Calculated properties

| compound | space group | system | theory | remark | Néel temperature by the fit to orders in HSE06 [K] | measured |
|---|---|---|---|---|---|---|
| MnO | No. 119 | transition: Néel | HSE06 fit to orders, Monte Carlo | from a model that lacks a coupling along its rows | 230 | MnO (rock-salt, Fm-3m): Néel temperature = 116 K (neutron diffraction) |
| V3O4 | I41md | transition: Néel | HSE06 fit to orders, Monte Carlo | - | 366 | - |